[transition-state theory on HSE06-D3(BJ)//r²SCAN+rVV10] amorphous Si3N4 with 4.3 NH2 and 4.3 NH per nm², tris(cyclopentadienyl)lanthanum adsorbed, 1.16 nm² cell (remark: not checked against measurements; one patch of a glass that a learned potential made; the slab has a lower form): Arrhenius activation energy of molecular desorption (250 °C) = 1.62 eV, log10 of the rate constant of molecular desorption in s⁻¹ (150 °C) = -0.5, log10 of the rate constant of molecular desorption in s⁻¹ (250 °C) = 3.2, log10 of the rate constant of molecular desorption in s⁻¹ (350 °C) = 5.7, log10 of the rate constant of molecular desorption in s⁻¹ (450 °C) = 7.5
[transition-state theory on optB88-vdW//r²SCAN+rVV10] Cu2O(100) with 5.6 bridging OH/nm² (model of native copper oxide), reaction O-H* + HfCp2Me2 → O-Hf(C5H5)2Me* + CH4 (HfCp2Me2 = bis(cyclopentadienyl)dimethylhafnium), 1.43 nm² cell, gas at 10 Pa (remark: not checked against measurements): Arrhenius activation energy of desorption of the gaseous product (250 °C) = 0.14 eV, log10 of the rate constant of desorption of the gaseous product in s⁻¹ (250 °C) = 12.2